Relaxed structures from a DFT study of Si on Al's site next to Si on Al's site in Al2O3 (R-3c)

They can include metastable forms and reference structures, such as a clean host or a free molecule. Learned potentials proposed many of the starting structures, and made any amorphous part.

A periodic cell (Al74O114Si2, charge +2), relaxed in r2SCAN:
190
Lattice="4.7594 10.9914 -4.332 7.1392 -9.6175 -4.332 -11.8986 -1.3739 -4.332" pbc="T T T"
O -0.73 -1.491 -11.914
O 1.649 0.115 -11.916
O -0.924 1.362 -11.908
Al -0.001 -0.009 -11.066
Al 0.005 -2.751 -10.588
Al -2.384 1.37 -10.582
Al 2.374 1.374 -10.584
O -1.667 -5.478 -9.795
O -3.823 -4.13 -9.754
O 5.486 1.264 -9.752
O -1.648 5.379 -9.754
O 0.913 -4.13 -9.749
O -1.65 -2.892 -9.74
O 3.107 -2.861 -9.745
O -4.034 -1.268 -9.741
O 0.728 -1.265 -9.745
O 5.488 -1.265 -9.744
O -1.46 -0.005 -9.742
O 3.301 0.003 -9.749
O -4.039 1.262 -9.745
O 0.728 1.262 -9.742
O -1.649 2.856 -9.749
O 3.108 2.858 -9.745
O -3.84 4.121 -9.747
O 0.923 4.122 -9.749
Al -4.748 -5.492 -8.907
Al 0.013 -5.502 -8.894
Al -2.382 -1.375 -8.904
Al 2.38 -1.377 -8.911
Al 7.139 -1.376 -8.908
Al -0.003 2.749 -8.911
Al 4.762 2.748 -8.91
Al -4.762 2.751 -8.906
Al -2.38 6.861 -8.902
Al -4.766 -8.277 -8.396
Al -2.4 -4.103 -8.397
Al 2.383 -4.123 -8.42
Al -4.756 0.006 -8.423
Al -0.007 -0.005 -8.422
Al 4.766 -0.004 -8.428
Al 9.516 0.001 -8.422
Al -2.383 4.119 -8.424
Al 2.38 4.128 -8.424
Al -4.756 8.245 -8.417
O -0.929 -9.599 -7.606
O -3.112 -8.351 -7.591
O -5.466 -6.762 -7.61
O -0.732 -6.762 -7.586
O -3.296 -5.499 -7.594
O 1.457 -5.499 -7.579
O -5.482 -4.23 -7.584
O -0.741 -4.247 -7.6
O 4.038 -4.235 -7.58
O -3.122 -2.629 -7.578
O 1.648 -2.637 -7.58
O 6.417 -2.644 -7.575
O -0.927 -1.381 -7.583
O 3.832 -1.36 -7.563
O 8.598 -1.382 -7.583
O -5.714 -1.349 -7.568
O -3.111 -0.11 -7.579
O 1.646 -0.111 -7.571
O 6.412 -0.115 -7.58
O -5.508 1.483 -7.582
O -0.714 1.481 -7.559
O 4.032 1.482 -7.573
O 8.789 1.483 -7.578
O -3.308 2.745 -7.58
O 6.215 2.748 -7.576
O 1.461 2.752 -7.569
O -5.501 4.005 -7.576
O -0.727 4.008 -7.58
O 4.02 3.999 -7.558
O 8.796 4.01 -7.584
O -7.879 5.599 -7.577
O -3.109 5.607 -7.582
O 1.651 5.607 -7.576
O -5.686 6.869 -7.588
O -0.92 6.871 -7.576
O -3.109 8.137 -7.582
Al 2.381 1.372 -6.796
Al -7.134 -6.87 -6.745
Al -2.38 -6.87 -6.736
Al 2.389 -6.867 -6.733
Al -0.006 -2.753 -6.745
Al -4.767 -2.743 -6.733
Al 4.76 -2.748 -6.74
Al 9.518 -2.725 -6.738
Al -7.134 1.371 -6.735
Al -2.383 1.374 -6.74
Al 7.143 1.369 -6.742
Al -4.76 5.494 -6.741
Al -0.003 5.5 -6.747
Al 4.762 5.498 -6.743
Al -2.382 9.622 -6.745
Al 2.384 -9.62 -6.253
Al -4.756 -5.491 -6.253
Al 4.763 -5.492 -6.254
Al -2.384 -1.371 -6.254
Al 2.369 -1.386 -6.259
Al 7.138 -1.374 -6.259
Al -4.76 2.748 -6.254
Al 4.777 2.741 -6.262
Si -9.49 2.773 -6.28
Al -0.009 2.758 -6.262
Al -2.381 6.87 -6.254
Al 2.381 6.876 -6.26
Al 7.143 6.872 -6.255
Al 0.003 -5.498 -6.248
Al -7.143 -1.403 -6.233
O 7.989 -5.594 -5.5
O -8.68 1.45 -5.48
O 3.112 -8.13 -5.414
O 0.921 -6.869 -5.411
O 5.717 -6.855 -5.409
O -1.649 -5.608 -5.414
O 3.114 -5.606 -5.413
O -8.789 -4 -5.417
O -4.028 -4.008 -5.415
O 0.729 -4.006 -5.419
O 5.506 -4.015 -5.418
O -6.218 -2.755 -5.411
O -1.457 -2.745 -5.415
O 3.307 -2.741 -5.412
O -8.792 -1.465 -5.424
O -4.042 -1.48 -5.419
O 0.732 -1.475 -5.411
O 5.49 -1.487 -5.413
O -6.462 0.124 -5.429
O -1.648 0.113 -5.414
O 3.085 0.153 -5.37
O -3.845 1.372 -5.415
O 0.974 1.388 -5.357
O 5.673 1.369 -5.41
O -6.423 2.626 -5.413
O -1.646 2.631 -5.41
O 3.093 2.597 -5.366
O -4.034 4.23 -5.413
O 0.731 4.225 -5.407
O 5.464 4.227 -5.391
O -1.455 5.49 -5.413
O 3.297 5.493 -5.404
O 0.742 6.741 -5.391
O 5.485 6.761 -5.415
O 3.114 8.36 -5.419
O 0.922 9.613 -5.415
Al 4.754 -8.239 -4.567
Al -2.379 -4.119 -4.574
Al 2.383 -4.12 -4.575
Al -9.531 0.004 -4.568
Al -4.765 -0.001 -4.575
Al -0.017 -0.01 -4.572
Al 4.781 -0.013 -4.573
Al -2.385 4.117 -4.576
Al 2.373 4.132 -4.616
Al 4.762 8.255 -4.581
Al 2.381 -6.867 -4.086
Al 0.005 -2.752 -4.091
Al 4.764 -2.753 -4.088
Al -4.758 -2.748 -4.085
Al -7.115 1.388 -4.061
Al -2.387 1.372 -4.089
Si 2.389 1.365 -4.145
Al -0.022 5.489 -4.094
Al 4.763 5.516 -4.094
O 1.656 -2.846 -3.252
O -5.495 -1.255 -3.259
O -3.298 -0.004 -3.25
O 1.536 0.083 -3.3
O -5.48 1.264 -3.25
O 3.926 1.301 -3.299
O 1.687 2.789 -3.285
O 1.65 -5.382 -3.246
O -0.921 -4.122 -3.247
O 3.841 -4.12 -3.25
O -3.106 -2.857 -3.247
O -0.697 -1.247 -3.242
O 4.035 -1.249 -3.249
O -0.721 1.254 -3.249
O -3.099 2.858 -3.243
O -0.904 4.11 -3.247
O 3.779 4.122 -3.201
O 1.674 5.307 -3.202
Al -2.378 -1.373 -2.409
Al 2.39 -1.37 -2.406
Al -0.009 2.728 -2.412
Al -0.025 0.009 -1.903
O 0.929 -1.352 -1.105
O -1.658 -0.105 -1.079
O 0.728 1.491 -1.089
